Computed values

r2SCAN run on perovskite NdRhO3 (remark: 4f moments left out) finished: total magnetic moment per atom = 0.0 μ_B/atom